Computed values

Q: What does r²SCAN+U give for RbFeSi2O6 (space group #15)?
A: The bulk modulus is 128 GPa.

Q: What does DFT-r2SCAN give for a (116)-oriented surface of ScPt7Si2 (space group #139)?
A: The work function is 5.16 eV.

Q: What does DFT-PBEsol give for Pd5PbAs (space group #123)?
A: The shear modulus is 41 GPa and the Young's modulus is 112 GPa.

Q: What does DFT-HSE06 give for NaAgGa2O4 (space group #164)?
A: The theoretical least direct gap is 4.08 eV and the theoretical band gap with spin-orbit coupling is 2.83 eV.

Q: What does r²SCAN+rVV10 give for RbMgBr3 (space group P63/mmc)?
A: The volume is 30.4 Å³/atom.

Q: What does PBEsol+DMFT at 600 K with a fixed double counting give for Ni4Zn (space group #87)?
A: The magnetic ions' share of the states at the poorer edge of the gap by DMFT, taken as 0 if there is no gap or a wide band sets it is 0.00 %.

Q: What does DFT-r2SCAN give for the (101) surface of HfZrC (space group C2/m)?
A: The surface energy is 1.88 J/m2.

Q: What does DFT-r2SCAN give for LaMnRhSi2 (space group I-4m2)?
A: The shear modulus is 75 GPa and the Young's modulus is 186 GPa.

Task: estimate the DFT-r2SCAN result for Mg2Cu3Zn (space group #166).
Answer: magnetic moment 0.00 μB/atom

Q: What does DFT-r2SCAN give for orthorhombic perovskite GdGaO3?
A: The density is 8.14 g/cm³, the energy above competing phases is 24 meV/atom and the cohesive energy is 6.02 eV/atom.

Task: estimate the DFT-r2SCAN result for double perovskite Ba2YBiO6 (space group Fm-3m).
Answer: shear modulus 76 GPa and Young's modulus 190 GPa

Task: estimate the DFT-r2SCAN result for LaPt2Si (space group #63).
Answer: density 11.57 g/cm³, energy above competing phases -30 meV/atom, cohesive energy 6.22 eV/atom and states at Fermi level 0.57 per eV per atom